DFT results

* hcp Rh: WC D(E) averaged from about 0.2 eV below to about 0.2 eV above EF 1.605 states/eV per atom, avg. Fermi velocity vF 4.133 10⁵ m/s
* ZrTiVN3 (space group P3m1): DFT-r2SCAN bulk modulus B 283 GPa
* HfZr2S6, neutral S vacancy (next to 1 Hf and 2 Zr) in a sheet, 27-atom cell: DFT-PBEsol theoretical widest band gap in the vicinity of the Fermi level 1.332 eV, theoretical gap between the highest occupied and lowest unoccupied levels 0.000 eV
* AlCsO2 (space group Fd-3m), neutral native aluminum interstitial (Al_i), 32-atom supercell: DFT-PBE maximum host-atom displacement 1.011 Å